DFT results

[PET-MAD-S 1.6+D3(BJ) (machine-learned potential)] BaMgPF (P4/nmm, tetragonal): cell volume per atom = 21.8 Å^3/atom